Calculations on Ag at the Σ5 (001) twist grain boundary in fcc Cu (1 solute atom per 0.64 nm²) with RPBE (remark: only its sign in r2SCAN was checked against measurements) yield a Rice-Wang change in the work of separation per solute atom (negative if embrittling) (solute at its most stable site on either fracture surface) of -0.21 eV.

Calculations on C at the (10-12)[1-210] symmetric tilt grain boundary in hcp Ru (one solute atom per 0.69 nm²) with RPBE (remark: only its sign in r2SCAN was checked against measurements) yield a Rice-Wang change in the work of separation per solute atom (negative if embrittling) (solute at its most stable site on either fracture surface) of -1.00 eV.

With PBEsol, we obtain for Ag impurity at the Sigma 3 (111) symmetric tilt boundary about [1-10] in bcc Mo (1 solute atom per 0.69 nm²) (remark: only its sign in r2SCAN was checked against measurements) a Rice-Wang change in the work of separation per solute atom (negative if embrittling) (solute left where the cleavage finds it) of -0.84 eV.

With RPBE, we obtain for W substituting for Si at the (110) twin boundary in MnP-type NiSi (one solute atom per 0.68 nm²) (remark: not checked against measurements; the fracture surfaces are metastable) a Rice-Wang change in the work of separation per solute atom (negative if embrittling) (solute left where the cleavage finds it) of 0.58 eV.

With RPBE, we obtain for Cu at the Σ7 symmetric tilt GB with (321) boundary plane and [-111] rotation axis in fcc Rh (1 solute atom per 0.81 nm²) (remark: only its sign in r2SCAN was checked against measurements) a Rice-Wang change in the work of separation per solute atom (negative if embrittling) (solute at its most stable site on either fracture surface) of -0.57 eV.